Computed values

| Crystal | Space group | System | Functional | Remark | ²⁷Al Fermi contact coupling A$_{iso}$ [MHz] | ²⁷Al dipolar hyperfine coupling b (A$_∥$ = a$_{iso}$ + 2b) [MHz] |
|---|---|---|---|---|---|---|
| wurtzite AlN | P6$_3$mc | Ca incorporated on the Al sublattice paired with C incorporated on the N sublattice, charge +1, spin 1/2, about Cs symmetry, nucleus: Al with 4 N at 1.86 to 1.94 Å, 1.94 Å from the atom with the most spin | hybrid DFT (HSE06) | this charge is never the stable one; the isotropic part lacks core polarization | -22.1 | 0.94 |